With DD-r2SCANH with spin-orbit coupling, we obtain for defect chalcopyrite zinc indium telluride an excess of the smallest direct bandgap over the fundamental bandgap at the DD-r2SCANH level of 0.00 eV. Calculations on CaSc3O4 [Pm-3m] with r2SCAN meta-GGA yield a V/N of 12 Å³ per atom. With r2SCAN meta-GGA, we obtain for AlMoSi [P3212] a V/N of 14 Å³ per atom. With PBEsol, Reuss's bound at 300 K, we obtain for Sr2La2Sb3 [I-4] a PBEsol-calculated K_Reuss at room temperature of 43.7 GPa.